First-principles data

Formula	Space group	System	Theory	Largest spin moment on one atom [μB]
NaTmS2O8 (010)	#11	6.9 Å film	HSE06	1.950
Cs2MoOF5	-	(100)-oriented slab, about 10 Å thick ({110} on the underlying cubic axes), with Br for the outermost F	r2SCAN	0.533